Simulation summary

YGaN2 in P-4m2 (-1% equibiaxial strain in (001)) was studied in r²SCAN, where its V/N equals 14.6 A^3/atom.